Calculations on an ordered monolayer of the phosphonic acid C6H7O3P (R-PO(OH)2 → RPO3* + H2, R = phenyl) on pristine RuAl(110) (3.19 × 10¹⁴ molecules/cm², 2 per cell) with r²SCAN+rVV10 on rev-vdW-DF2 geometries (remark: not checked against measurements; r2SCAN+rVV10's magnetism here may be an artefact) yield a substrate work function before coating of 4.82 eV. Calculations on an ordered monolayer of the thiol C18H38S (R-SH → RS* + ½ H2, R = octadecyl) on pristine ZrN(100) (3.18 × 10¹⁴ molecules/cm², 1 per cell) with optB88-vdW on rev-vdW-DF2 geometries (remark: not checked against measurements; noisy by about 0.05 eV) yield a substrate work function before coating of 2.71 eV.